Calculated properties

compound, system, method, remark, quadrupole interaction constant C_Q of the ⁷¹Ga nucleus [MHz]
amorphous InGaZnO4, "Ga atom (bonded to 4 O at 1.79 to 1.96 Å), defect-free, quenched sample 4", HSE06 on r²SCAN geometries, such values missed their lab check; a learned potential made the glass, 27.3